Task: estimate the DFT-r2SCAN result for Nb substituting for Si at the C core of a 90° Shockley partial in SiC (space group F-43m) (Burgers vector 1/6⟨112⟩, line along ⟨110⟩, glide plane (111), core structure: glide set, with the double-period reconstruction, one defect per 12.3 Å of line) (remark: not checked against measurements).
Answer: charge transition level ε(+1/0) at the dislocation core, relative to the bulk VBM 0.81 eV and charge transition level ε(0/-1) at the dislocation core, relative to the bulk VBM 1.20 eV

Task: estimate the DFT-r2SCAN result for Zr_i at the 30° Shockley partial in Si (space group Fd-3m) (Burgers vector 1/6⟨112⟩, line along ⟨110⟩, glide plane (111), core structure: glide set, with its core atoms paired along the line, one defect per 15.4 Å of line) (remark: not checked against measurements).
Answer: charge transition level ε(+1/0) at the dislocation core, relative to the bulk VBM 0.44 eV, charge transition level ε(+1/0) in the bulk, relative to the VBM 0.64 eV and charge transition level ε(0/-1) in the bulk, relative to the VBM 0.70 eV